1. Co substituting for Ni at the (110) twin boundary in MnP-type NiSi, substituting for Ni 2.7 Å from the boundary plane, one solute atom per 0.68 nm²: r²SCAN (remark: not checked against measurements) segregation energy relative to a substitutional site in bulk NiSi (negative = favorable segregation) 0.05 eV